First-principles data

H atom adsorbed on the Ru(0001) surface | RPBE//rev-vdW-DF2 (remark: the same calculation in rev-vdW-DF2 missed its lab check) | formation energy (against H2(g)): -0.47 eV
CH3C(O)2CHC(CH)O/Mo(110) | optB88-vdW//rev-vdW-DF2 (remark: the same calculation in rev-vdW-DF2 missed its lab check) | formation energy (against CH4(g), H2O(g) and H2(g)): 2.26 eV